Simulation summary

Q: What does HISS give for the Mg–Mg complex (Mg_Si–Mg_Si) in 4H-SiC (on the hexagonal site of Si and the quasi-cubic site of Si, net spin 2 μB at charge 0 and 3 μB at charge -1, in a metastable form at charge 0) (remark: may be a broken-symmetry spin state; the spin is unsure; such barriers missed their lab check, and real ones can be far lower)?
A: The Marcus barrier for hole capture in charge state -1 is 0.09 eV.

Task: estimate the r2SCAN on HSE06 geometries result for N on O's site next to Sn on Hf's site in monoclinic HfO2 [P21/c] (charge +2, spin 1/2, on the O site with 3 Hf at a mean 2.08 Å, about C1 symmetry, nucleus: Hf with 7 O at 2.03 to 2.25 Å, 3.08 Å from the atom with the most spin) (remark: the isotropic part lacks core polarization).
Answer: A_iso(¹⁷⁷Hf) 26.6 MHz and dipolar ¹⁷⁷Hf hyperfine coupling constant T (A∥ = a_iso + 2T) 2.61 MHz

Task: estimate the ωB97M-V//r2SCAN+rVV10 result for the ligand transfer F* + SnCl4 → Cl* + SnFCl3, which hands Cl to a top Zn atom (originally bonded to 5 F) on (110) facet of ZnF2 (1.65 nm² cell) (remark: r2SCAN+rVV10 missed its lab check on barriers; a higher saddle may lie on the way).
Answer: energy barrier from the adsorbed state 0.17 eV, transition-state energy relative to the separated reactants -1.16 eV and activation energy of the reverse reaction, measured from the adsorbed products 0.54 eV

Q: What does G0W0@ωB97X-D3(BJ)//ωB97X-D3(BJ) give for gaseous Co(O)H (name: hydridooxocobalt) (remark: not checked against measurements)?
A: The binding energy of occupied level 1, counted from the highest, with levels of like energy grouped is 10.9 eV, the binding energy of occupied level 2, counted from the highest, with levels of like energy grouped is 11.2 eV, the binding energy of occupied level 3, counted from the highest, with levels of like energy grouped is 11.9 eV, the binding energy of occupied level 4, counted from the highest, with levels of like energy grouped is 12.1 eV, the binding energy of occupied level 5, counted from the highest, with levels of like energy grouped is 12.3 eV and the binding energy of occupied level 6, counted from the highest, with levels of like energy grouped is 13.6 eV.

Q: What does PBEsol give for adsorbed atomic H on the (111) surface of Rh [Fm-3m] (unreconstructed, with the B step (close-packed, with a triangular microfacet), on the vicinal (332) surface with terraces 12.3 Å wide, one H per 8.0 Å of step, with H at the step, in an fcc hollow, bonded to 1 Rh of the step's foot and 2 Rh of the terrace) (remark: not checked against measurements; on a coarse k-mesh; may be a saddle)?
A: The relative energy ΔE with respect to the preferred site at the step is 0.16 eV.

Task: estimate the PBEsol on rescaled r2SCAN geometries result for a free-standing 1.76 nm thick (100) film of TaN [Fm-3m] (8 atomic layers).
Answer: N(E_F) 0.392 states/(eV atom)

Task: estimate the r2SCAN on r2SCAN+rVV10 geometries result for a surface Si atom (bonded to N and 2 Si, and to O of the adsorbate; 1.6 Å below the adsorbate-free surface's top heavy atom) beside reacted CO2 (inserted into a surface Si-Si bond) on Si(100)-(2×1), with one NH2 and one H on each dimer, and every NH2 on the same side of the row (coverage 0.85 per nm²) (remark: other products may be lower).
Answer: Bader charge on Si in the ground state 1.55 e and atoms-in-molecules (AIM) charge on Si with the core vacancy present and its charge counted 0.77 e

Q: What does r2SCAN-D4/SMD//B3LYP-D4 give for wet-etch cleavage of the B–N linkage in B(NH2)(OH)–NHB(NH2)2 by HF in aqueous solution, a cluster model for boron nitride (3 further explicit waters, etchant at 1 mol/L, associative path) (remark: this method missed its lab check)?
A: The relative Gibbs energy of the pre-reactive complex (25 °C, separated reactants as zero) is 5.6 kJ mol⁻¹, the Gibbs free energy of the first transition state (B-F bond formation) relative to the separated reactants at 25 °C is 28.5 kJ mol⁻¹, the Gibbs free energy of the first intermediate (adduct) relative to the separated reactants at 25 °C is -18.0 kJ mol⁻¹, the ΔG of the second intermediate vs. separated reactants (adduct, 25 °C) is 1.9 kJ mol⁻¹, the Gibbs free energy of the third intermediate (adduct) relative to the separated reactants at 25 °C is -1.3 kJ mol⁻¹ and the TS4 Gibbs energy ΔG referenced to the separate reactants at 25 °C (B–N bond rupture) is 18.0 kJ mol⁻¹.

Task: estimate the ωB97M-V//r2SCAN+rVV10 result for Zr(NEtMe)4 adsorbed on bare InP(110) (coverage 0.51 per nm², intact) (remark: the same calculation in r2SCAN+rVV10 missed its lab check).
Answer: adsorption energy E_ads (negative = exothermic) -2.34 eV

Q: What does harmonic transition-state theory on rev-vdW-DF2 give for CH3OH* → CH3* + OH* on CH2CHCHCH2-precovered Mo(110) (1.8 CH2CHCHCH2/nm²) (1.12 nm² cell) (remark: this method missed its lab check on clean surfaces' barriers; the layer has a lower arrangement that the search missed; any barrier to entering the layer is left out)?
A: The log₁₀ of the reaction probability per gas-surface collision at 300 °C, without blocking by the layer is -4.3.

Q: What does RPBE on r2SCAN+rVV10 geometries give for a (001)-oriented ferroelectric PbZr0.5Ti0.5O3 film (P4mm) sandwiched between short-circuited TiN(001) electrodes (16 cation planes thick, ending in (Zr,Ti)O2 below and PbO above, ordered alloy, rock-salt TiN strained to fit the film, abrupt single-domain model, polarized toward the top interface) (remark: the same calculation in HSE06 missed its lab check; the electrode is strained by up to 5.5%; sensitive to spin; a band edge may be pinned at the Fermi level)?
A: The electron injection barrier at the electrode from which the polarization points away is 0.28 eV, the Schottky barrier for electrons Φ_Bn (P toward the contact) is 0.25 eV, the depth of the valence-band maximum below the electrode Fermi level (P away from the interface) is 2.21 eV and the depth of the valence-band maximum below the electrode Fermi level (P toward the interface) is 2.24 eV.

Task: estimate the harmonic transition-state theory on optB88-vdW//rev-vdW-DF2 result for the step COH* → OH* + C* on θ-CuAl2(101) terminated by both Al and Cu (remark: the same calculation in rev-vdW-DF2 missed its lab check on barriers).
Answer: log10 of the forward rate coefficient in s⁻¹ at 200 °C 12.3, log10 of the forward rate coefficient in s⁻¹ at 300 °C 12.5 and log10 of the forward rate coefficient in s⁻¹ at 400 °C 12.6

Task: estimate the RPBE//rev-vdW-DF2 result for H2O on the Ir(111) surface at a hexafluoroacetylacetonate precoverage of 1.9 nm⁻² (1.61 nm² cell, hfac: hexafluoroacetylacetonate) (remark: the same calculation in rev-vdW-DF2 missed its lab check on clean surfaces; the layer rearranges into a higher form than its reference, and a lower one may exist; the clean surface's cell may differ in width).
Answer: coverage-induced change in adsorption energy from the clean surface (positive if weaker) 0.20 eV

Task: estimate the harmonic transition-state theory on rev-vdW-DF2 result for the reaction CH* → C* + H* on Si/Ti-terminated Ti5Si3(0001) (remark: this method missed its lab check on barriers; the program warned about an electronic state; an adsorbed atom has sunk below the surface).
Answer: log10 of the reverse rate coefficient in s⁻¹ per surface site at 300 °C, for unit coverages of the reacting species -20.8

Task: estimate the LAK on r2SCAN geometries result for an H atom (neighbours Zn at 1.67 Å (which has 3 O), In at 2.18 Å (4 O); nearest O at 2.84 and 2.90 Å) at an O vacancy holding two H (charge +2; as one H on metal and a hydroxyl; the missing O was bonded to 2 In and 1 Zn; nearest metals Zn at 1.8 Å, In at 2.2 Å, In at 2.5 Å, In at 3.4 Å and In at 3.4 Å) in indium zinc oxide (amorphous, 5 In per 1 Zn) (remark: such values missed their lab check, which had only other elements; a learned potential made the glass).
Answer: quadrupolar coupling C_Q(²H) 0.042 MHz and EFG tensor asymmetry 0.58

Q: What does harmonic transition-state theory on r2SCAN+rVV10//rev-vdW-DF2 give for the bond scission of adsorbed CH3C(CH2)OH that gives CH3C(CH2)O* and H* on platinum (111) (remark: the same calculation in rev-vdW-DF2 missed its lab check on barriers)?
A: The log10 of the forward rate coefficient in s⁻¹ at 200 °C is 7.4, the log10 of the forward rate coefficient in s⁻¹ at 300 °C is 8.3, the log10 of the forward rate coefficient in s⁻¹ at 400 °C is 8.9, the log10 of the reverse rate coefficient in s⁻¹ per surface site at 300 °C, for unit coverages of the reacting species is 6.5 and the log10 of the reactive sticking coefficient at 300 °C is 0.0.

Q: What does HSE06 on r2SCAN+rVV10 geometries give for layered hexagonal phase of GaN containing strontium at 12.5% and zirconium at 12.5% of the cation sites, constrained to stay flat (stress-free, one quasi-random Ga36Sr6Zr6N48 cell) (remark: not checked against measurements)?
A: The energy difference from the wurtzite phase, E − E_wurtzite is 330.2 meV per formula unit.

Task: estimate the HSE06 result for W substituting for Ga near the a-HfO2/a-InGaZnO4 interface (6.1 Å into the amorphous InGaZnO4 from interface 1) (remark: one site in one model; shallow levels aren't counted; includes a wider rearrangement of the stack).
Answer: stable charge state across the a-InGaZnO4 band gap 3 e

Task: estimate the PBEsol result for the solute Pb on the (111) surface of Cu [Fm-3m] (unreconstructed, with the B step (close-packed, with a triangular microfacet), on the vicinal (332) surface with terraces 11.7 Å wide, one Pb per 7.6 Å of step, with Pb in place of a top-layer Cu atom at the step's foot).
Answer: z − z(unrelaxed step edge) -1.50 angstrom, lateral offset from the unrelaxed step edge toward the lower terrace 1.05 angstrom and d_min(Pb-Cu) 2.54 angstrom

Q: What does harmonic transition-state theory on optB88-vdW//rev-vdW-DF2 give for the elementary step cyclo[CH2CH2CH2CH2CH]* → cyclo[CH2CH2CH2CHCH]* + H* on η2-phase CuAl(001) with mixed Al/Cu termination (lattice setting b < c < a) (remark: the same calculation in rev-vdW-DF2 missed its lab check on barriers)?
A: The log10 of the forward rate coefficient in s⁻¹ at 200 °C is 2.4, the log10 of the forward rate coefficient in s⁻¹ at 300 °C is 4.3, the log10 of the forward rate coefficient in s⁻¹ at 400 °C is 5.6 and the log10 of the reverse rate coefficient in s⁻¹ per surface site at 300 °C, for unit coverages of the reacting species is 4.0.

Task: estimate the r2SCAN-D4//ωB97X-D3(BJ) result for gaseous Mo(EtCp)2 (name: bis(ethylcyclopentadienyl)molybdenum).
Answer: adiabatic electron affinity E_ea 0.53 eV

Task: estimate the HSE06 ΔSCF on r2SCAN geometries result for an O atom (neighbours In at 2.09 Å (which has 5 O), In at 2.09 Å (5 O), Zn at 2.17 Å (5 O), In at 2.39 Å (7 O)) in amorphous 3:2:1 indium-gallium-zinc oxide (defect-free, quenched sample 6) (remark: not checked against measurements; a learned potential made the glass).
Answer: O 1s core-level binding energy shift relative to the O average in the defect-free film 0.15 eV

Q: What does HSE06 give for the F–F complex (F_O–F_O) in rutile TiO2 (charge 0, spin 1, about C2 symmetry, nucleus: O with 3 Ti at 1.86 to 2.03 Å, 2.03 Å from the atom with the most spin, mean of 2 alike) (remark: the sign means little, as η is near 1)?
A: The ¹⁷O NQCC is -1.25 MHz and the asymmetry parameter of the electric-field-gradient (EFG) tensor is 0.99.

Q: What does HSE06 on r2SCAN geometries give for an O atom (bonded to 1 In and 2 Ga; 2.79 Å from the defect) at interstitial H (charge -1; as a hydroxyl; nearest metals Ga at 2.4 Å, In at 2.6 Å, Ga at 2.6 Å, Ga at 2.9 Å and In at 3.2 Å) in amorphous In-Ga oxide (In:Ga = 1:5) (remark: such values missed their lab check; a learned potential made the glass; metals trap two of the electrons, and in HSE06 such forms are almost never as stable as charge +1; includes a lasting rearrangement of the glass)?
A: The C_Q(¹⁷O) is 5.55 MHz.